Computed values

| Formula | Space group | Case | Method | Remark | Computed band gap [eV] | expt. |
|---|---|---|---|---|---|---|
| HfNb3CN3 | P3m1 | - | HISS+SOC | - | 0.00 | - |
| MgZn5S3Te3 | P3m1 | - | sX-LDA | - | 0.80 | - |
| Cd5S4Se | Imm2 | - | r2SCAN+rVV10 | - | 1.29 | - |
| WMn2Ga | P4/mmm | - | r2SCAN | - | 0.00 | - |
| CoPdNi4 | P3m1 | under uniaxial strain of -1.2% in the [11-20] direction | HSE06 | doubtful: the cell isn't fully relaxed | 0.00 | - |
| SrPd2Au | R-3m | - | LDA | - | 0.00 | - |
| FeCo2PtB2 | Fmm2 | - | r2SCAN | - | 0.00 | - |
| In3BP4 | Pmm2 | cell parameters taken from Ga3BP4 | HSE12s | - | 0.61 | - |
| tungsten mononitride | Pnma | - | HISS | - | 0.00 | - |
| boron phosphide | R-3m | - | HSE03 | - | 1.32 | BP (F-43m): band gap = 2.0 eV (298 K) |
| RbKAu2C4 | I4/mmm | - | evGW0@r2SCAN | - | 3.75 | - |
| CaHOF | R3m | biaxial ε_∥ = +1.6%, (0001) plane | DD-r2SCANH | - | 9.48 | - |
| Rb3NbSe4 | I-43m | - | HSE06 | - | 2.70 | - |
| chalcopyrite beryllium silicon nitride | - | - | DSH | - | 5.71 | - |
| anatase titanium dioxide | - | under uniaxial strain of +1.6% in the [001] direction | DD-RSH-CAM | - | 4.73 | unstrained TiO2 (anatase, I41/amd): band gap = 3.2 eV (bulk) |
| Zr2TaNbGe2 | Immm | biaxial ε_∥ = -1.5%, (001) plane | HSE06 | - | 0.00 | - |